F adsorbed on Ge(100)-(2×1):Cl, one Cl per dimer atom, 0.78/nm² coverage | rev-vdW-DF2//r²SCAN+rVV10 (remark: not checked against measurements; a bond of the surface opens) | adsorption energy, defined as E(adsorbate/surface) − E(surface) − E(free adsorbate) -3.46 eV | energy of adsorption from half an isolated F2 molecule -2.28 eV
an intermediate of the gas-phase ligand exchange WOF4 + AlCl3 → WOClF3 + AlCl2F, singlet, with both the old and the new bonds | r²SCAN-D4//ωB97X-D3(BJ) (remark: not checked against measurements) | ΔH_298 with respect to the isolated reactants -104.7 kJ mol⁻¹